| compound | system | method | remark | Ti 2p3/2 relative binding energy (substrate line set to zero) [eV] | Ti 2p3/2 XPS shift due to initial-state effects, measured from the substrate's own peak [eV] | ΔBE_final(Ti 2p3/2) vs. substrate peak [eV] |
|---|---|---|---|---|---|---|
| hydroxylated anatase TiO2(001), with 4.7 terminal OH per nm² | surface Ti atom (bonded to 6 O; 1.5 Å below the adsorbate-free surface's top heavy atom) beside intact adsorbed EtCOOH, coverage 0.78 per nm² | r2SCAN ΔSCF on r2SCAN+rVV10 geometries | the real surface's full reconstruction is left out; less sure for a transition metal in a compound | -0.41 | -0.76 | 0.35 |
| TiN(111) with a complete NH monolayer at the would-be N positions | surface Ti atom (bonded to 3 N, and to N of the adsorbate; 0.7 Å above the adsorbate-free surface's top heavy atom) beside intact adsorbed NH2, areal coverage of 1.08 per square nanometer | r2SCAN ΔSCF on r2SCAN+rVV10 geometries | its lab check passed, but had no case like this; an idealized termination; at best metastable, as a reacted form is lower; a bond of the surface opens | 0.86 | 0.51 | 0.35 |